* TiO2(B) (C2/m): r2SCAN bulk modulus B 199 GPa; vs measured: TiO2 (rutile, P42/mnm): bulk modulus 215.5 GPa (adiabatic, ultrasonic)